DFT results

Ga DB backed by three N atoms near the Al0.25Ga0.75N(0001)/Al2O3 interface, 0.9 Å into the Al0.25Ga0.75N from interface 1, the Ga face, (0001), of Al0.25Ga0.75N against Al2O3, total charge 0, reaction: Ga-H + H′2 → Ga-H′ + HH′
functional: r²SCAN+rVV10
remark: one path at one site in one model; not checked against measurements
forward barrier: 1.10 eV
reverse barrier: 1.47 eV
reaction energy (final less initial state): -0.37 eV

dimerized Si(100)-(2×1) with one terminal Si-F bond per dimer atom, etch step (*O)2(*SiF)SiF + HF(g) → (*O)2SiF2 + *SiHF (HF breaking the Si-Si dimer bond; O inserted in two of its back bonds), in-plane cell area of 1.18 nm²
functional: r²SCAN+rVV10
remark: not checked against measurements
adsorption energy before reaction (negative if bound): -0.35 eV
reaction energy (from the separated reactants to the product): -2.10 eV

crystalline HfF4 (space group C2/c), etch reaction HfF4(s) + 4 Hacac(g) → Hf(acac)4(g) + 4 HF(g)
functional: HSE06-D3(BJ)//r²SCAN+rVV10
remark: only r2SCAN+rVV10 has a lab check's verdict
overall reaction energy per atom removed: 2.44 eV

amorphous InGaZnO_x (In/Ga/Zn molar ratio 4/2/3), Zn atom (bonded to 5 O; 3.91 Å from the defect) at an O vacancy (charge 0; the missing O was bonded to 1 In, 1 Ga and 2 Zn; nearest metals Ga at 1.7 Å, Zn at 1.9 Å, Zn at 2.0 Å, In at 2.9 Å and Ga at 3.2 Å)
functional: LAK on r²SCAN geometries
remark: such values missed their lab check; a learned potential made the glass
quadrupole coupling C_Q of ⁶⁷Zn: 7.4 MHz

gas-phase reaction Ta(nPr)Cl4 → TaHCl4 + propene
functional: PBE0-D3(BJ)
remark: not checked against measurements; the saddle lies below the separated products
activation enthalpy at 298 K (one step): 93.6 kJ/mol
activation entropy at 298 K and 1 bar (one step): -8 J/(mol K)

Cu diffusion along the Σ5 (210)[001] symmetric tilt grain boundary in fcc Al
functional: r²SCAN
remark: this method missed its lab check
energy of the substitutional Cu above the most stable state of Cu there: 0.28 eV
energy of the pair of substitutional Cu and a vacancy on Al sites above the most stable state of Cu there: 0.64 eV
energy of the Cu interstitial or interstitialcy above the most stable state of Cu there: 0.00 eV

clean Si(001)-2×1, with one P atom just under the site, reaction AsH3(g) → AsH2* + H* (dissociative adsorption) at the two atoms of one dimer (bare Si and bare Si), 2.36 nm² cell
functional: rev-vdW-DF2//r²SCAN+rVV10
remark: r2SCAN+rVV10 missed its lab check on barriers; a lower path may exist; the adsorbed state is at another site
activation barrier (from the adsorbed state): 0.58 eV

dried amorphous SiO2, with strained, exposed Si and 1.4 free OH per nm², O atom (bonded to C, and to Si of the surface) of intact adsorbed acetone, coverage 0.69 per nm²
functional: r²SCAN ΔSCF on r²SCAN+rVV10 geometries
remark: not checked against measurements; one small patch, and a learned potential made the glass; the surface is metastable, as it has a lower form; at best metastable, as a reacted form is lower; less sure, as electrons probably drifted into a level that the hole pulls down
core-level O 1s binding-energy shift (relative to O bonded to C in gaseous acetone): 2.55 eV
final-state (screening) part of the O 1s shift (relative to O bonded to C in gaseous acetone): -1.05 eV